DFT results

With HSE06 on r2SCAN geometries, we obtain for a Zn atom (bonded to 4 O; to 5 O without the defect; 3.81 Å from the defect) at an O vacancy holding one H (charge -1; as H on metal; the missing O was bonded to 2 In, 1 Ga and 1 Zn; nearest metals In at 1.3 Å, In at 2.1 Å, Ga at 2.3 Å, Zn at 2.7 Å and Ga at 3.4 Å) in amorphous InGaZnO4 (cooled at 3 K/ps) (remark: such values missed their lab check; a learned potential made the glass; metals trap two of the electrons, and in HSE06 such forms are almost never as stable as charge +1) a ⁶⁷Zn C_Q of -24.4 MHz.